formula & symmetry & case & theory & work function φ [eV] \\
\hline
rhombohedral Au$_{2}$AgCuIn(11-20) surface & R3m & 8.9 Å thick film & PBEsol & 4.42 \\